DFT results

Ru<sub>4</sub>SiGe [No. 14], 2 + 2 superlattice
functional: PBEsol
θ<sub>D</sub>^el: 451.3 K